| Formula | Space group | System | Functional | Remark | Result |
|---|---|---|---|---|---|
| tetragonal Sn₄Ir₄In₂Ca(001) | I4̄2m | 4.8 Å thick film | r²SCAN | - | electronic density of states near the Fermi level (within about 0.2 eV) 0.940 states/eV per atom |
| hexagonal InVTiC | P6₃mc | - | HSE06 | - | electronic density of states near the Fermi level (within about 0.2 eV) 0.382 states/eV per atom |
| rhombohedral Sn₆AuPd₈(112̄0) | R3̄ | 7.8 Å thick film | PBEsol | - | electronic density of states near the Fermi level (within about 0.2 eV) 0.522 states/eV per atom |
| CuNiY | - | (110) surface slab, ~9 Å thick, indexed on the ordered crystal's axes | mBEEF | - | electronic density of states near the Fermi level (within about 0.2 eV) 0.570 states/eV per atom |
| rhombohedral AlMo₄Nb₂Ti | R3̄m | - | r²SCAN | - | electronic density of states near the Fermi level (within about 0.2 eV) 0.900 states/eV per atom |
| hexagonal Fe₃GeTe₂ | P6₃/mmc | 2D sheet, 1-layer-thick film | TM | - | electronic density of states near the Fermi level (within about 0.2 eV) 0.525 states/eV per atom; spin polarisation near the Fermi level 29.68 %; maximum local spin moment 2.567 μB |
| orthorhombic Zn₂Ba(110) | Imma | 6.3 Å thick film | AM05 | - | electronic density of states near the Fermi level (within about 0.2 eV) 0.867 states/eV per atom |
| trigonal AlPd₆La₂(101̄0) | P3̄m1 | 14.9 Å thick film | r²SCAN | - | electronic density of states near the Fermi level (within about 0.2 eV) 0.376 states/eV per atom |
| Co8Au | I4/mmm | (001) surface, 3.5 Å film | HISS | doubtful: the cells may be in different spin or electronic states, so their differences needn't come from the stated change | electronic density of states near the Fermi level (within about 0.2 eV) 0.234 states/eV per atom; spin polarisation near the Fermi level 30.09 %; maximum local spin moment 2.216 μB |
| tetragonal Ga₁₀PdSr₂(101) | I4/mmm | 4.3 Å thick film | r²SCAN | - | electronic density of states near the Fermi level (within about 0.2 eV) 0.453 states/eV per atom |
| hexagonal In₂Ca | P6₃/mmc | - | vdW-DF | - | electronic density of states near the Fermi level (within about 0.2 eV) 0.159 states/eV per atom |
| Hf3Se2 | I4/mmm | sheet, 1 layer | optB88-vdW | doubtful: the average over energy may be far from the value at the Fermi level itself, and can even change the other way | electronic density of states near the Fermi level (within about 0.2 eV) 0.300 states/eV per atom |